DFT results

r2SCAN+rVV10 gives BeGe2Te in R3m an enthalpy of formation of -0.12 eV atom⁻¹.
r2SCAN+U+rVV10 predicts that CrVTeBr3 in Pmc21 has an enthalpy of formation of -0.83 eV atom⁻¹.
DFT-r2SCAN gives La$_{2}$MgO$_{6}$Re in R-3, rhombohedral an enthalpy of formation of -2.98 eV atom⁻¹.
DFT-PBE predicts that HfS$_{4}$Tl$_{4}$ in Cc, monoclinic has an enthalpy of formation of -0.77 eV atom⁻¹.
DFT-r2SCAN predicts that Cu$_{2}$Ni$_{3}$O$_{8}$ in C2/m, monoclinic has an enthalpy of formation of -0.81 eV atom⁻¹.
DFT-r2SCAN gives ScCo5 in P6/mmm an enthalpy of formation of -0.09 eV atom⁻¹.
r2SCAN+rVV10 predicts that perovskite lanthanum tungsten nitride has an enthalpy of formation of -1.29 eV atom⁻¹.
DFT-PBE predicts that LiMnO$_{6}$Te$_{2}$ in P2$_{1}$/c, monoclinic has an enthalpy of formation of -1.31 eV atom⁻¹.